Calculated properties

## a-InGaZnO (In:Ga:Zn = 5:1:6), In atom (bonded to 6 O at 2.12 to 2.41 Å), undefected host, quenched structure no. 4
r²SCAN with semicore states results
remark: such values missed their lab check, which had only other elements; a learned potential made the glass
¹¹⁵In nuclear quadrupole coupling constant (C_Q): -139 MHz

## a-InGaZnO (In:Ga:Zn = 1:1:2), In atom (with a share of the trapped electrons; neighbours O at 2.10, 2.14, 2.20 and 2.43 Å; nearest metal Zn at 2.76 Å; 3.35 Å from the defect) at an O vacancy holding one H (charge -1; as H on metal; the missing O was bonded to 1 In, 1 Ga and 2 Zn; nearest metals Zn at 1.9 Å, Zn at 1.9 Å, In at 2.5 Å, Ga at 2.9 Å and In at 3.4 Å)
r2SCAN results
remark: such values missed their lab check, which had only other elements; a learned potential made the glass; it may ionize in a larger cell; metals trap two of the electrons, and in HSE06 such forms are almost never as stable as charge +1; includes a lasting rearrangement of the glass
¹¹⁵In nuclear quadrupole coupling constant (C_Q): -261 MHz
quadrupole asymmetry parameter η: 0.52